First-principles data

| formula | space group | system | functional | remark | result |
|---|---|---|---|---|---|
| Cd2HgZnSe4 | P3m1 | - | Stillinger-Weber (force field) | - | arithmetic mean of the Voigt and Reuss shear moduli 26.70 GPa; E_Hill 69.18 GPa; C11 99.53 GPa; C12 40.57 GPa; C13 34.36 GPa; C33 91.36 GPa |
| Pb3HgS3Te | #25 | - | SevenNet-0 (machine-learned potential) | - | volume per atom 29.4 Å3/atom |
| BaZnGa | #187 | - | SevenNet-l3i5 (machine-learned potential) | - | formation enthalpy -0.36 eV per atom |
| SnGe4Si | #156 | - | PBEsol | - | volume per atom 24.1 Å3/atom |
| Pb3Sn2S4Se | R3m | +1.6% biaxial strain in the (0001) plane | PET-OMAD-S (machine-learned potential) | - | volume per atom 25.7 Å3/atom |
| Pt3STeSe4 | #1 | - | HSE06+D3(BJ) | doubtful: it relaxed to a cell whose proportions differ from the given one's by over 8% | density of electronic states g(E) within roughly 0.4 eV on either side of the Fermi level 0.185 states/eV per atom; energy of mixing ΔE_mix (reference states: Pt3SSe5 and Pt3STe5, both in space group R3) 7.801 meV per atom |
| K3H2Br | #164 | - | PBEsol+D3(BJ)-ATM | - | arithmetic mean of the Voigt and Reuss shear moduli 10.25 GPa; E_Hill 25.28 GPa; C11 27.67 GPa; C12 9.27 GPa; C13 10.71 GPa |
| ordered Mg0.5Cd0.25Zn0.25Se | #160 | - | mBJ | - | me* 0.22 m_0 |